Calculated properties

Q: What does PBE0-D3(BJ)//ωB97X-D3(BJ) give for the gas-phase DEA pathway of Ni(C2H4)(CO) with Ni(CO)⁻ as the ionic fragment and C2H4 as the neutral fragment (remark: not checked against measurements)?
A: The thermochemical threshold energy at 0 K is 1.11 eV.

Q: What does HSE06 give for H on C's site in 4H-SiC (P63mc) (4H polytype, quasi-cubic (k) C site, charge +1, H relaxed off the site) (remark: from a small supercell, whose images affect the defect strongly; rough, as an atom is too loosely held to be harmonic)?
A: The on-site force constant of H (softest direction) is 2.3 eV/Å², the on-site force constant of H (intermediate direction) is 2.9 eV/Å² and the on-site force constant of H (stiffest direction) is 11.2 eV/Å².